| Crystal | Symmetry | Method | Calculated bandgap energy [eV] |
|---|---|---|---|
| YO2 | Amm2, #38 | hybrid DFT (HSE06) | 4.45 |